{"formula": "RaMn2Cm2O7", "sg": "#139", "xc": "r2SCAN+U", "energy of formation [eV per atom]": -2.86}
{"formula": "ScMg8Au6", "sg": "#148", "xc": "DFT-r2SCAN", "bulk modulus [GPa]": 76}